First-principles data

At the r2SCAN+rVV10 level, the ligand transfer F* + AlCl(CH3)2 → Cl* + AlF(CH3)2, which hands Cl to a top Sn atom (originally bonded to 5 O and 1 F) on fluorinated rutile SnO₂(110) slab with 9.3 surface F per nm² (1.29 nm² slab cell) (remark: a structure isn't fully relaxed; its electronic state is in doubt; other bonds change too; sensitive to the slab's thickness; the saddle covers only part of the step) shows a Cl-Sn distance at the transition state (a bond that the reaction forms) of 2.58 Å, a Al-F distance at the transition state (a bond that the reaction forms) of 1.74 Å, a Al-Cl distance at the transition state (a bond that the reaction breaks) of 2.31 Å, a F-Sn distance at the transition state (a bond that the reaction breaks) of 2.43 Å and a lower bound on the transition state's imaginary frequency of 63 cm-1.